First-principles data

crystal; space group; case; theory; vacuum work function [eV]
Hf3CoGe2; Pnma; (100) slab, thickness t = 15.8 Å; HSEsol; 4.30
LaCuGa; P-62m; (10-10) slab, thickness t = 12.2 Å; r²SCAN; 2.72
Sc2AlN3; P21/m; (100) slab, thickness t = 16.0 Å; r²SCAN; 3.43
Pd4Au; Immm; (001) slab, thickness t = 13.9 Å; r²SCAN; 4.92
TiAl2; Pmmn; (010) surface, 3.7 Å film; DFT-LDA; 3.57
SrRuIrGa2; I-4m2; (100) slab, thickness t = 8.5 Å; r²SCAN; 3.89
PdZrWSe6; -; neutral W antisite on the Se site (site 3 of 6) in a sheet, 27-atom simulation cell; GGA-PBEsol; 5.00
CsF2; -; (001) slab, ca. 11 Å thick; r²SCAN; 7.19
HfNb2MoC4; C2/m; (010) slab, thickness t = 4.7 Å; r²SCAN+SOC; 3.94
BaSn2Ge2; I4/mmm; (100) slab, thickness t = 7.4 Å; r²SCAN; 3.55
CaPd4In2; -; (100) slab, film thickness ~12 Å, plane indexed on the ordered lattice; GGA-PBEsol; 3.61
MgZrIrAl; F-43m; (110) surface, 11.3 Å film; vdW-DF3-opt1; 3.91